Simulation summary

- orthorhombic Mo2C (dimolybdenum carbide) [Pbcn, orthorhombic], fluorine trapped by the carbon vacancy, F next to 4 Mo and 2 C: r2SCAN energy quantum of the softest of the three localised fluorine vibrations with the host held fixed 49 meV, energy quantum of the second-highest of the three localised fluorine vibrations with the host held fixed 56 meV, highest vibrational mode energy ħω of F (host atoms fixed) 70 meV